Calculated properties

formula; space group; system; method; result
fcc titanium; -; point defect Hf(Ti), 1-in-27 replacement; GGA-PBE; "a 4.124 angstrom; doped-site bond distance d_avg, averaged over the 12 nearest neighbours 2.951 angstrom; volumetric strain based on volume per atom 1.145 %"
monoclinic Sn2GeSe6; C2/m; two-dimensional crystal, layer count 1; HSE06@PBE; electron affinity (EA) 5.29 eV